Tc<sub>2</sub>KRbO<sub>8</sub> in I-4 by WC (remark: doubtful: it includes the strain energy of another functional's geometry) => mixing energy relative to KTcO<sub>4</sub> and RbTcO<sub>4</sub> in the I41/a structure 1.722 meV per atom